DFT results

r2SCAN meta-GGA gives W₃O₆(BO₃)₂ (space group Cm, no. 8) a density of 5.42 g/cm³, an energy above competing phases of 40 meV/atom and a cohesive energy of 6.48 eV/atom.